| Crystal | Method | Result |
|---|---|---|
| Ru(0001) on LaScO3(001) (orthorhombic perovskite structure) | r²SCAN+rVV10 with HSE06 band edges | n-type Schottky barrier 2.28 eV |
| KNbO3/SrxCa1−xSnO3 (x = 0.5) heterostructure grown on BaGeO3(001) | a dielectric-dependent hybrid + spin-orbit coupling | valence band discontinuity ΔE_v (positive if higher in KNbO3) 0.629 eV; calculated E_g(KNbO3) 2.968 eV; calculated E_g(Sr0.5Ca0.5SnO3) 4.958 eV |